* a single Nb adatom on bare β-Mo2N(001), unreacted with the surface: GGA-PBEsol (remark: the same calculation in r2SCAN+rVV10 missed its lab check; the program warned about an electronic state) binding energy against the free atom (positive if bound) 6.09 eV
* clean (001) surface of monoclinic ZrO2, ordered monolayer of the sulfonic acid C18H38O3S (R-SO3H → RSO3* + H*, R = octadecyl, H* on a surface anion), 2.48 molecules per nm², 2 per cell: rev-vdW-DF2 (remark: not checked against measurements; the surface may rebuild to a lower form; includes a rearrangement of the surface) reaction energy per molecule (from the uncoated surface and the gas, negative if favourable) -4.12 eV, reaction energy per area (from the uncoated surface and the gas, negative if favourable) -10.2 eV/nm²
* polar orthorhombic (Pca21) HfO2 with Ba on 3.12% of the cation sites and Mo on 3.12% of the cation sites, stress-free, one quasi-random Hf30BaMoO64 cell: r²SCAN (remark: not checked against measurements; uncertain, as one strain is very soft) Hill bulk modulus 178 GPa, Hill shear modulus 101 GPa
* Al3InP4 [P-43m, No. 215], Ce on the Al site (Ce(Al)), an ordered alloy, with the pure elements as reservoirs: rev-vdW-DF2 with HSE06 band edges (remark: not checked against measurements) formation energy with Fermi level in mid gap 1.03 eV, most stable charge with Fermi level in mid gap 0.00 e
* the transition state of the gas-phase reaction Hf(CH3O)(MeCp)2(CH3) + HOSiH2OSiH2OH → Hf(OSiH2OSiH2OH)(MeCp)2(CH3) + CH3OH, singlet path; path: proton relay through the neighboring OH; second reactant: a molecular model of a pair of neighbouring silanols; surface modeled: silica: ωB97X-D3(BJ) Hf-O distance (breaking bond) 2.27 Å, Hf-O Mayer bond order (breaking bond) 0.43, H-O distance (shorter breaking bond) 1.01 Å, H-O Mayer bond order (shorter breaking bond) 0.76, H-O distance (longer breaking bond) 1.20 Å, H-O Mayer bond order (longer breaking bond) 0.51
* cadmium selenide [F-43m, No. 216], in tension along [100], other stresses relaxed: HSE06 on r2SCAN geometries (remark: past the first instability in r2SCAN; on a coarse k-mesh that may miss the band edges) band gap (at r2SCAN's highest stress) 0.00 eV
* a-La2Si2O7, reaction La-O + H2S → La-SH + H-O of one molecule with one La-O bond, at one 2.41 Å bond picked for a low transition state, with the attacked La bonded to 7 O, and the leaving O to 1 Si and 2 La at angles of 97° and 121° to the bond: r2SCAN on r2SCAN+rVV10 geometries (remark: not checked against measurements; a learned potential made the glass; other bonds change too; the search is unsure in glasses with a metal) energy of the molecule beside the bond before it reacts (relative to the free gas and the empty glass) -0.16 eV
* alpha-aluminium oxide, Pt at an interstitial site (Pt(i)), charge +1, spin 1/2, about C1 symmetry, nucleus: O with 4 Al at 1.91 to 2.06 Å and 1 Pt at 2.23 Å, 2.23 Å from the atom with the most spin: PBEsol on HSE06 geometries isotropic ¹⁷O hyperfine coupling a -62.6 MHz, axial ¹⁷O hyperfine coupling b (A∥ = a + 2b) -14.6 MHz, quadrupole coupling eQVzz/h of ¹⁷O 2.35 MHz, net spin on the atom (in its Voronoi cell) 0.093 electrons
* a-Al3O3N, reaction Al-O + NH3 → Al-NH2 + H-O of one molecule with one Al-O bond, at one 1.98 Å bond picked as typical, with the attacked Al bonded to 3 O and 2 N, and the leaving O to 3 Al at angles of 88° and 123° to the bond, before the molecule comes: r2SCAN+rVV10 (remark: a learned potential made the glass) Bader charge of the attacked Al 2.47 e, Bader charge of the leaving O -1.69 e
* alpha-quartz GeO2 [P3121], Al on Ge's site next to Hf on Ge's site, charge 0, spin 1/2, about C1 symmetry: HSE (remark: HSE06, which gave the structure, may spread the hole too far) net spin on all the Al atoms -0.01 electrons, net spin on all the Ge atoms 0.00 electrons, net spin on all the Hf atoms -0.01 electrons, net spin on all the O atoms 1.02 electrons
* Mg at one N site 4.8 Å deep in the N-terminated ε-TaN(10-11) slab: r2SCAN+rVV10 on rescaled rev-vdW-DF2 geometries (remark: the same calculation in rev-vdW-DF2 missed its lab check on pure metals; metastable, as a structure with a displaced host atom lies over 1 eV lower) substitution energy (Mg taken from solid Mg, N returned to gaseous NH3 minus 3/2 H2) 10.56 eV
* amorphous mixed oxide of indium, gallium and zinc in the atomic proportions 2:1:1, Ga atom (bonded to 5 O; 3.46 Å from the defect) at interstitial H (charge +1; as a hydroxyl; nearest metals Ga at 2.4 Å, Ga at 2.6 Å, Ga at 2.8 Å, In at 3.1 Å and Zn at 3.1 Å): r²SCAN (remark: not checked against measurements; a learned potential made the glass; without the cell's charged background, about 0.2 eV higher per unit of positive charge; with the core hole its sign may differ) initial-state Ga 1s binding-energy shift (relative to its element's mean in the defect-free film) -0.34 eV, initial-state Ga 1s binding-energy shift (relative to the same atom without the defect) 0.12 eV
* substitutional N on an O site near the amorphous Al2O3/amorphous In3GaZn2O8 interface, 0.1 Å into the amorphous In3GaZn2O8 from interface 1, at a site bonded to 1 Al + 1 Ga + 1 In: HISS (remark: one site in one model; includes a wider rearrangement of the stack; not converged with the cell's size; its depth differs with its charge; the same calculation in HSE06 missed its lab check) effective correlation energy U (charge +1) -1.22 eV
* ruthenium metal [P63/mmc, No. 194], randomly distributed substitutional W on Ru sites, 6.2 per 100 lattice sites: GGA-PBEsol density 13.2 g/cm³, volume change from the perfect crystal with as many sites (uncertain by 0.5 points or more) 1.1 %
* iridium dioxide [P42/mnm, No. 136], bound S–vacancy pair, with the vacancy on the Ir site,, S next to 3 O, including the vacancy's formation, S taken from H2S with release of H2, removed Ir referred to the pure element: RPBE on rescaled r2SCAN geometries (remark: not checked against measurements) solution energy (without zero-point energy) 2.87 eV, solution energy (with zero-point energy from r2SCAN) 2.81 eV
* an O vacancy near the interface of Al-doped HfO2/SiO2 on Si(001), 0.5 Å into the amorphous SiO2 from interface 2, the first interface of SiO2 with HfO2: TASK (remark: one site in one model; one charge is only metastable; includes a wider rearrangement of the stack; the same calculation in HSE06 missed its lab check) transition level above valence band of Si (+2/0) -0.74 eV, transition level above valence band of Si (+1/0) -2.15 eV